According to GGA-PBEsol, tetragonal MgPt2Al (space group P4/mmm, tetragonal) has a formation energy of -0.96 eV per atom. According to GGA-PBEsol, orthorhombic Ru6Ga5P (space group Immm, orthorhombic) has a formation energy of -0.37 eV per atom. At the GGA-PBEsol level, orthorhombic Ga5Al3N8 (space group Amm2, orthorhombic) shows a formation energy of -0.95 eV per atom. According to DFT-LDA, trigonal IrNi3Cu6Al2 (space group P3m1, trigonal) (remark: doubtful: it includes the strain energy of another functional's geometry) has a formation energy of -0.11 eV per atom.